Simulation summary

With r²SCAN, we obtain for Zr2CTe in P63/mmc a net spin moment of 0.00 μB/atom.

Calculations on ullmannite-type PdSbTe with r²SCAN yield a net spin moment of 0.00 μB/atom.

Calculations on CsK2BS3 in Pmmn with r2SCAN+rVV10 yield a net spin moment of 0.00 μB/atom.

With r2SCAN+rVV10, we obtain for GaInCuLiTe4 in I-4 a net spin moment of 0.00 μB/atom.

With r2SCAN+rVV10, we obtain for lanthanum copper antimonide (LaCu2Sb2) in Cmcm a net spin moment of 0.00 μB/atom.

Calculations on ordered In0.875Ga0.125P in F-43m with r2SCAN+rVV10 yield a net spin moment of 0.00 μB/atom.

With r2SCAN+rVV10, we obtain for MgBeSi2P4 in I-42m a net spin moment of 0.00 μB/atom.

Calculations on GaCu2BSe4 in I-4 with r2SCAN+rVV10 yield a net spin moment of 0.00 μB/atom.

Calculations on the Li-Cu-Al compound LiCu6Al3 in P21/m with r²SCAN yield a net spin moment of 0.00 μB/atom.

Calculations on vanadium telluride (V3Te2) in I4/mmm with r²SCAN (remark: the magnetic order is undecided) yield a net spin moment of 0.32 μB/atom.

With r2SCAN+rVV10, we obtain for Ba2O2F2 in C2/m a net spin moment of 0.00 μB/atom.

Calculations on Na6Sr18PbRu5O36 in P-3 with r²SCAN (remark: the magnetic order is undecided) yield a net spin moment of 0.21 μB/atom.